Simulation summary

- orthorhombic BaCaSi$_2$ (space group Pmc2$_1$, #26): DFT (r2SCAN) volume-normalised absorption cross-section of a small spherical particle in water over 400–700 nm 12 μm²/μm³, volume-normalised absorption cross-section of a small spherical particle in water over 700–1350 nm 5.3 μm²/μm³
- tetragonal LaOSnTe$_2$ (space group P4/nmm, #129): r2SCAN+rVV10 volume-normalised absorption cross-section of a small spherical particle in water over 400–700 nm 13 μm²/μm³, volume-normalised absorption cross-section of a small spherical particle in water over 700–1350 nm 11 μm²/μm³
- tetragonal AgLa$_3$N$_3$ (space group P4/mmm, #123): DFT (r2SCAN) volume-normalised absorption cross-section of a small spherical particle in water over 400–700 nm 8.2 μm²/μm³, volume-normalised absorption cross-section of a small spherical particle in water over 700–1350 nm 14 μm²/μm³
- BaCuIn2Ge (space group I4mm): DFT (r2SCAN) volume-normalised absorption cross-section of a small spherical particle in water over 400–700 nm 12 μm²/μm³, volume-normalised absorption cross-section of a small spherical particle in water over 700–1350 nm 5.7 μm²/μm³
- monoclinic Au$_5$Ge (space group C2, #5): DFT (r2SCAN) volume-normalised absorption cross-section of a small spherical particle in water over 400–700 nm 19 μm²/μm³, volume-normalised absorption cross-section of a small spherical particle in water over 700–1350 nm 3.4 μm²/μm³
- hexagonal LaPd$_4$Sn$_2$Sr (space group P$\bar{6}$m2, #187): DFT (r2SCAN) volume-normalised absorption cross-section of a small spherical particle in water over 400–700 nm 27 μm²/μm³, volume-normalised absorption cross-section of a small spherical particle in water over 700–1350 nm 8.1 μm²/μm³
- tetragonal AuCu$_4$Pd$_{15}$ (space group P4/mmm, #123): DFT (r2SCAN) volume-normalised absorption cross-section of a small spherical particle in water over 400–700 nm 17 μm²/μm³, volume-normalised absorption cross-section of a small spherical particle in water over 700–1350 nm 3.5 μm²/μm³
- monoclinic C$_4$NiSr$_3$ (space group C2/m, #12): DFT (r2SCAN) volume-normalised absorption cross-section of a small spherical particle in water over 400–700 nm 19 μm²/μm³, volume-normalised absorption cross-section of a small spherical particle in water over 700–1350 nm 13 μm²/μm³
- tetragonal AgAu$_5$Cu$_4$ (space group P4/mmm, #123): DFT (r2SCAN) volume-normalised absorption cross-section of a small spherical particle in water over 400–700 nm 30 μm²/μm³, volume-normalised absorption cross-section of a small spherical particle in water over 700–1350 nm 1.3 μm²/μm³
- rhombohedral AgAu$_4$BaSn$_2$ (space group R$\bar{3}$m, #166): DFT (r2SCAN) volume-normalised absorption cross-section of a small spherical particle in water over 400–700 nm 18 μm²/μm³, volume-normalised absorption cross-section of a small spherical particle in water over 700–1350 nm 2.7 μm²/μm³
- tetragonal CuNiScSi$_2$ (space group I$\bar{4}$m2, #119): DFT (r2SCAN) volume-normalised absorption cross-section of a small spherical particle in water over 400–700 nm 16 μm²/μm³, volume-normalised absorption cross-section of a small spherical particle in water over 700–1350 nm 8.0 μm²/μm³
- tetragonal GaIr$_3$Si$_4$Y$_2$ (space group P$\bar{4}$m2, #115): DFT (r2SCAN) volume-normalised absorption cross-section of a small spherical particle in water over 400–700 nm 19 μm²/μm³, volume-normalised absorption cross-section of a small spherical particle in water over 700–1350 nm 6.0 μm²/μm³